optB88-vdW//rev-vdW-DF2 predicts that the reaction Ru(EtCp)2* + H* → Ru(EtCp)* + EtCpH* on Ru(0001) precovered with 5.0 H per nm² (1.59 nm² cell, EtCpH: 1-ethylcyclopentadiene) (remark: the same calculation in rev-vdW-DF2 missed its lab check on clean surfaces' barriers; the search may have missed a lower arrangement of the layer; the clean surface's value is doubtful; only an estimate, as no saddle converged; the clean surface's cell may differ in width; it binds differently on the clean surface) has a ΔETS relative to the clean surface (gas-phase reference for both) of 0.47 eV. RPBE//rev-vdW-DF2 gives the reaction Ti(N(CH3)2)2Cl2* → Ti(N(CH3)2)Cl2* + N(CH3)2* on Si-terminated C54-TiSi2(111) precovered with 17.6 Si per nm² (simulation cell of 1.36 nm² in the surface plane) (remark: the layer has a lower arrangement that the search missed; the saddle has no imaginary mode on a rigid slab; counts from the reactant's rearranged layer; the search may have missed a lower arrangement of the layer; DFT didn't follow the whole path; it binds differently on the clean surface) a ΔETS relative to the clean surface (gas-phase reference for both) of 0.42 eV.